- amorphous SiO2 with 4.1 OH per nm², band of the bend of OH bonded to Si (the highest in wavenumber of 4 such; one mode per cell) at the reacting site before the step O-H* + HfCl4 → O-HfCl3* + HCl, 1.5 nm² cell: r2SCAN+rVV10 (remark: one small patch, and a learned potential made the glass) share of the named motion in the band 72 %
- ruthenium metal (space group #194), unsupported 1.41-nm-thick nanosheet with (101̄0) faces, made, conduction along [12̄10] at 300 K, 12 layers of atoms, each face ending in Ru and cut 0.78 Å above the layer beneath: RPBE on rescaled r2SCAN geometries (remark: not checked against measurements; functionals differ widely on its moments) ballistic conductance per width (Fermi level shifted by -0.2 eV) 21.4 G₀/nm, ballistic conductance per width (Fermi level shifted by -0.1 eV) 23.0 G₀/nm, ballistic conductance per width (Fermi level shifted by +0.1 eV) 24.8 G₀/nm, ballistic conductance per width (Fermi level shifted by +0.2 eV) 24.4 G₀/nm
- amorphous form of InGaZnO₄, In atom (bonded to 6 O; to 5 O without the defect; 2.95 Å from the defect) at interstitial H (charge -1; as a hydroxyl; nearest metals Zn at 2.5 Å, Zn at 2.5 Å, Ga at 2.7 Å, In at 2.9 Å and Ga at 3.0 Å): r²SCAN (remark: such values missed their lab check, which had only other elements; a learned potential made the glass; it may ionize in a larger cell; metals trap two of the electrons, and in HSE06 such forms are almost never as stable as charge +1) quadrupole coupling C_Q of ¹¹⁵In -218 MHz, field-gradient asymmetry η 0.45
- monoclinic hafnium dioxide (space group #14), Rh in an interstitial position, N↑ − N↓ equivalent to 1 μB at q = +2 and 0 μB at q = +1: r²SCAN (remark: such barriers missed their lab check, and real ones can be far lower) classical capture barrier from the configuration-coordinate curves (electron capture at charge +2) 1.14 eV, Marcus capture barrier (electron capture at charge +2) 1.31 eV